Crystal & Case & Theory & Remark & Result \\
\hline
a-InGaZnO4 obtained at a quenching rate of 270 K ps⁻¹ & Zn atom (neighbours O at 1.87, 1.90, 1.96 and 2.12 Å; H at 1.79 Å; nearest metal In at 3.06 Å; 1.79 Å from the defect) at interstitial H (charge 0; as H on metal; nearest metals Zn at 1.8 Å, In at 2.1 Å, In at 2.7 Å, Ga at 3.2 Å and In at 3.5 Å) & LAK on r²SCAN geometries & a learned potential made the glass; the structure isn't a minimum in HSE06; this form is never the stable one in HSE06 & Ns↑ − Ns↓ in the atom's PAW sphere -0.014 electrons; l = 1 projected spin population in the atom's PAW augmentation sphere -0.012 electrons; nd↑ − nd↓ in the atom's PAW sphere 0.108 electrons \\
dried amorphous SiO2, with strained, exposed Si and 1.4 free OH per nm² & C atom (in C2H6Ga; bonded to 3 H and Ga; one of 2 alike) of reacted GaMe3 (split into C2H6Ga (on O) and CH3 (on Si)), coverage 0.69 per nm² & r²SCAN on r²SCAN+rVV10 geometries & one small patch, and a learned potential made the glass; the surface is metastable, as it has a lower form; other products may be lower & Bader atomic charge q(C) in the electronic ground state -0.40 e; Bader charge on C in the core-hole state, including the charge of the hole -1.23 e; core-hole-induced increase in the adsorbate's Bader electron count (overestimates CT) 0.11; initial-state C 1s CLS range over like atoms (max − min) 0.14 eV \\